Computed values

Calculations on NpPd$_{2}$Ge$_{2}$ (I4/mmm) with PBEsol yield a formation enthalpy of -0.39 eV/atom.
With SOGGA11, we obtain for TaNiCo2 (P4/mmm) (remark: doubtful: it includes the strain energy of another functional's geometry) a formation enthalpy of -0.22 eV/atom.
Calculations on RbKAg$_{2}$Te$_{2}$ (P$\bar{3}$m1) with PET-MAD-S 1.6 (machine-learned potential) yield a formation enthalpy of -0.80 eV/atom.
With LDA, we obtain for PbHg$_{2}$S$_{3}$ (P3m1) (remark: doubtful: it includes the strain energy of another functional's geometry) a formation enthalpy of -0.27 eV/atom.
With SevenNet-l3i5 (machine-learned potential), we obtain for Co$_{5}$NiGe$_{4}$ (Pm) a formation enthalpy of -0.18 eV/atom.
With r2SCAN, we obtain for SnHg2F6 (P-62m) a formation enthalpy of -1.92 eV/atom.
With PBEsol, we obtain for Cu2ScInS4 (P2221) a formation enthalpy of -0.84 eV/atom.
Calculations on ScTiFe$_{2}$ (P4/mmm) with PBEsol yield a formation enthalpy of -0.28 eV/atom.